Simulation summary

Calculations on an O7 Sc2 Si1 Ti1(010) slab [Cm] (4.3 Å thin film) with PBE (remark: doubtful: it includes the strain energy of another functional's geometry) yield a surface energy of 1.30 J m⁻².
With PET-MAD-S 1.6 (machine-learned potential), we obtain for a C1 Ti1 W1(11-20) slab [P3m1] (7.5 Å thin film) a surface energy of 3.73 J m⁻².
With PBE, we obtain for a Mo2 Ta2 W1(010) slab [Fmmm] (6.8 Å thin film) (remark: doubtful: it includes the strain energy of another functional's geometry) a surface energy of 2.85 J m⁻².
Calculations on an Au2 Cu5(100) slab [C2/m] (8.7 Å thin film) with PET-OMat-S (machine-learned potential) yield a surface energy of 1.22 J m⁻².
With PBE+D3(BJ), we obtain for a Cs1 F4 H2 K1(100) slab [I422] (11.9 Å thin film) (remark: doubtful: it includes the strain energy of another functional's geometry) a surface energy of 0.17 J m⁻².
Calculations on the (001) surface of CsI3 [Pnma] (5.2 Å film) with PBE yield a surface energy of 0.05 J m⁻².
In experiments on the (110) surface of InAs (F-43m), the surface energy is 0.43 J/m² (single crystal, (110) face, indentation). With MACE-MPA-0 (machine-learned potential), we obtain for the (110) surface of zinc-blende InAs [F-43m] (8.6 Å film) a surface energy of 0.45 J m⁻².
Calculations on a B11 TiAg(110) slab (4.1 Å thin film) with PBEsol yield a surface energy of 1.73 J m⁻².
With PET-OMAD-S (machine-learned potential), we obtain for a Cs1 Rb3(110) slab [Fm-3m] (16.0 Å thin film) a surface energy of 0.04 J m⁻².
Calculations on a Co1 Mn1 Sb2 V2(11-20) slab [R3m] (6.2 Å thin film) with r2SCAN (remark: doubtful: it includes the strain energy of another functional's geometry) yield a surface energy of 2.01 J m⁻².
With Stillinger-Weber (force field), we obtain for the (11-20) surface of Zn3S2Se [R3m] (7.7 Å film) a surface energy of 1.09 J m⁻².
With PET-OMAD-S (machine-learned potential), we obtain for an Al5 Cd1(001) slab [P2/m] (21.6 Å thin film) a surface energy of 0.93 J m⁻².